{"compound": "cubic yttrium oxide", "system": "aluminum–fluorine complex (Al_Y–F_O), charge +1, C1 symmetry, local vibrational mode: the only one, mainly a stretch of O-Al", "method": "PBEsol at r2SCAN's lattice", "remark": "its lab check passed, but had no case like this; may lie within the host's longitudinal optical band", "harmonic vibrational frequency [cm-1]": 623}
{"compound": "α-cristobalite SiO2(101) surface with 4.9 single silanol groups per nm²", "system": "band of the skeletal bend at C bonded to O and Ru (mixed with the symmetric Ru-C stretch of C bonded to O and Ru; skeletal bend at Ru bonded to six C and O; the 2nd highest in wavenumber of 3 such; one mode per cell) at the reacting site after the step Ru(chd)(CO)3 → Ru(chd)(CO)2* + CO (chd = 1,3-cyclohexadiene), simulation cell of 1.6 nm²", "method": "rev-vdW-DF2", "remark": "such values missed their lab check in r2SCAN+rVV10; the product may have lower forms", "harmonic frequency [cm-1]": 474}
{"compound": "zincblende gallium arsenide", "system": "arsenic–boron complex (As_Ga–B_Ga), charge +2, Cs symmetry, local vibrational mode: the 3rd highest of 3", "method": "PBEsol at r2SCAN's lattice", "harmonic wavenumber for a supercell of 64 lattice sites with single-k-point sampling [cm-1]": 439}
{"compound": "hydroxylated (-111) face of monoclinic-phase HfO2 with singly coordinated OH at 2.3 nm⁻² and bridging OH at 2.3 nm⁻²", "system": "band of the Hf-O stretch of OH bonded to two Hf (one mode per cell) at the reacting site after the step O-H* + MoOCl4 → O-MoOCl3* + HCl, simulation cell of 1.3 nm²", "method": "DFT-PBEsol", "remark": "such values missed their lab check in r2SCAN+rVV10; other bonds also changed, which the equation doesn't show; the product may have lower forms; less sure, as it couples to atoms that were held", "harmonic frequency [cm-1]": 533}
{"compound": "hydroxylated α-Al2O3(0001) surface with 15.3 bridging OH groups per nm²", "system": "band of the O-H stretch of hydrogen-bonded OH bonded to two Al (one mode per cell) at the reacting site after the step O-H* + Ru(EtCp)2 → O-Ru(EtCp)* + EtCpH, simulation cell of 1.4 nm²", "method": "DFT-PBEsol", "remark": "such values missed their lab check in r2SCAN+rVV10; the product may have lower forms", "harmonic frequency [cm-1]": 3557}
{"compound": "gallium antimonide-I", "system": "vacancy–hydrogen complex (V_Sb–H_i), charge 0, Cs symmetry, local vibrational mode: the 3rd highest of 3, a bend or wag of H across its bond to Ga", "method": "DFT-r2SCAN", "harmonic vibrational frequency [cm-1]": 477, "harmonic wavenumber for a supercell of 64 lattice sites with single-k-point sampling [cm-1]": 484, "harmonic frequency with the defect's H replaced by D [cm-1]": 342}
{"compound": "uncovered (110) face of molybdenum", "system": "band of the W-F stretch of F bonded to W (one mode per cell) at the reacting site after the step WF6 → WF5* + F*, simulation cell of 1.1 nm²", "method": "DFT-PBEsol", "remark": "such values missed their lab check in r2SCAN+rVV10; the product may have lower forms", "harmonic frequency [cm-1]": 608}
{"compound": "amorphous InGaZnO4 with a surface OH density of 6.9 nm⁻²", "system": "band of the Ga-O stretch of OH bonded to Ga and Hf (one mode per cell) at the reacting site after the step O-H* + HfCl4 → O-HfCl3* + HCl, simulation cell of 1.2 nm²", "method": "r2SCAN+rVV10", "remark": "such values missed their lab check in r2SCAN+rVV10; one small patch, and a learned potential made the glass; the product may have lower forms", "harmonic frequency [cm-1]": 508, "harmonic frequency of the deuterated isotopologue (D replacing H) [cm-1]": 487}
{"compound": "clean Si(001)-2×1", "system": "band of the Si-H stretch of SiH bonded to three Si (one mode per cell) at the reacting site after the step Ge2H6(g) → Ge2H5* + H* (at neighbouring atoms of two dimers in one row (bare Si and bare Ge)), 2.4 nm² cell", "method": "r2SCAN+rVV10", "remark": "the product may have lower forms", "harmonic frequency [cm-1]": 2137, "band position with Morse anharmonic correction [cm-1]": 2056, "harmonic frequency of the deuterated isotopologue (D replacing H) [cm-1]": 1538}
{"compound": "diamond-cubic germanium", "space_group": "Fd-3m", "system": "silicon–silicon complex (Si_Ge–Si_Ge), at the measured lattice, charge 0, D3d symmetry, local vibrational mode: the 2nd highest of 3, shared by the defect's Si and Si, 2-fold degenerate", "method": "RPBE", "harmonic wavenumber for a supercell of 64 lattice sites with single-k-point sampling [cm-1]": 381}
{"compound": "bare β-Si3N4(0001)", "system": "band of the N-C stretch of CH2 bonded to C and N (the 4th highest in wavenumber of 4 such; one mode per cell) at the reacting site after the step Hf(NEtMe)4 → Hf(NEtMe)3* + NEtMe*, 1.5 nm² cell", "method": "r2SCAN+rVV10", "remark": "such values missed their lab check in r2SCAN+rVV10; the product may have lower forms", "harmonic frequency [cm-1]": 825, "harmonic frequency of the deuterated isotopologue (D replacing H) [cm-1]": 700}
{"compound": "4H-SiC", "space_group": "P63mc", "system": "B on C's site next to interstitial F, 4H polytype, charge +2, Cs symmetry, local vibrational mode: the 2nd highest of 2, an asymmetric Si-B-Si stretch", "method": "PBEsol at r2SCAN's lattice", "harmonic vibrational frequency [cm-1]": 998}
{"compound": "uncovered (0001) face of ruthenium", "system": "band of the symmetric N-C stretch of CH3 bonded to N (one mode per cell) at the reacting site after the step SiMe3* → SiMe2* + Me* (earlier: SiMe3(NMe2) dissociates at its bond to NMe2), simulation cell of 1.0 nm²", "method": "r2SCAN+rVV10", "remark": "such values missed their lab check in r2SCAN+rVV10; the product may have lower forms", "harmonic frequency [cm-1]": 925, "harmonic frequency of the deuterated isotopologue (D replacing H) [cm-1]": 807}
{"compound": "wurtzite gallium nitride", "space_group": "P63mc", "system": "phosphorus–beryllium complex (P_N–Be_i), charge +2, Cs symmetry, local vibrational mode: the 2nd highest of 6", "method": "DFT-r2SCAN", "remark": "may lie within the host's longitudinal optical band", "harmonic vibrational frequency [cm-1]": 785}
{"compound": "uncovered (111) face of copper", "system": "band of the bend of CH bonded to two C and Cu (the 7th highest in wavenumber of 8 such; 2 modes per cell) at the reacting site after the step RuCp2 → Ru(C5H5)* + C5H5*, simulation cell of 0.9 nm²", "method": "rev-vdW-DF2", "remark": "such values missed their lab check in r2SCAN+rVV10; the product may have lower forms", "intensity-weighted harmonic frequency ΣI_iω_i/ΣI_i [cm-1]": 721}
{"compound": "zincblende aluminum arsenide", "system": "beryllium–oxygen complex (Be_Al–O_As), charge 0, C3v symmetry, local vibrational mode: the 2nd highest of 7, 2-fold degenerate", "method": "HSE06 at r2SCAN's lattice", "harmonic wavenumber for a supercell of 64 lattice sites with single-k-point sampling [cm-1]": 472}
{"compound": "uncovered (111) face of iridium", "system": "band of the skeletal bend at CH bonded to two C and Ir (mixed with the C-C stretch of CH3 bonded to C; the lower in wavenumber of 2 such; one mode per cell) at the reacting site after the step Pt(MeCp)Me3 → Pt(MeCp)Me2* + Me*, simulation cell of 1.0 nm²", "method": "rev-vdW-DF2", "remark": "such values missed their lab check in r2SCAN+rVV10; other bonds also changed, which the equation doesn't show; the product may have lower forms", "harmonic frequency [cm-1]": 606}
{"compound": "AlN(10-10) slab with a single H adsorbed on every top-layer N and a single OH on every top-layer Al", "system": "band of the bend of NH bonded to three Al (mixed with the bend of OH bonded to Al and Mo; the 2nd highest in wavenumber of 3 such; 2 modes per cell) at the reacting site after the step O-H* + MoO2Cl2 → O-MoO2Cl* + HCl, simulation cell of 0.9 nm²", "method": "rev-vdW-DF2", "remark": "the product may have lower forms", "intensity-weighted harmonic frequency ΣI_iω_i/ΣI_i [cm-1]": 931}
{"compound": "zincblende indium phosphide", "space_group": "F-43m", "system": "magnesium–phosphorus complex (Mg_In–P_In), charge -1, C1 symmetry, local vibrational mode: the 12th highest of 14 found about its light atoms, in a phonon gap", "method": "DFT-r2SCAN", "remark": "its lab check passed, but had no case like this; further local modes may be missing", "harmonic vibrational frequency [cm-1]": 210, "vibrational frequency in the harmonic approximation with magnesium-26 rather than magnesium-24 in the defect center [cm-1]": 208}